Calculated properties

crystal, symmetry, system, method, remark, substitution energy E_sub [eV]
Ba2CuO4, I4/mmm, "Ag substituting for Cu, 1 in 5", DFT (PBEsol), -, 1.01
YbHg2, "P6/mmm, #191", "point defect La_Yb, 1 out of 12", hybrid DFT (HSE06), doubtful: it includes the strain energy of another functional's geometry, -0.43
Ba2Ag4SbAs3, C222, "Ge substituting for As (5-fold site), 1 in 9", DFT (r2SCAN), doubtful: it includes the strain energy of another functional's geometry, 1.02
Ba2PtSi, Amm2, "Sr substituting for Ba (next to 6 Ba, 3 Pt and 4 Si), 1 in 16", hybrid DFT (HSE06), doubtful: it includes the strain energy of another functional's geometry, 0.00
Zn3PBrI2, "Pm, #6", "point defect Se_P, 1 out of 4", r²SCAN+D3(BJ)-ATM, doubtful: it includes the strain energy of another functional's geometry, 0.85
La6Ge3I5, P-1, "Te substituting for I (site 2 of 3), 1 in 10", hybrid DFT (HSE06), -, 0.63
A15 Nb3Pt, -, "point defect Cr_Pt, 1 out of 8", DFT (LDA), doubtful: it includes the strain energy of another functional's geometry, 1.57
MgY2ScC, "P4/mmm, #123", "point defect Cd_Sc, 1 out of 6", r²SCAN+rVV10, -, 1.04
RaAs3, "C2/m, #12", "point defect K_Ra, 1 out of 8", DFT (PBEsol), -, 1.24
Bi4Ta2O11, P-1, "S substituting for O (site 4 of 11), 1 in 22", DFT (LDA), doubtful: it includes the strain energy of another functional's geometry, 2.97
Ga2SSe2, "Imm2, #44", "point defect As_Se, 1 out of 18", MACE-MPA-0 (machine-learned potential), -, 1.42
MgZn6Se5Te2, R3m, "Fe substituting for Zn (site 2 of 6), 1 in 18", MACE-MPA-0 (machine-learned potential), -, 1.48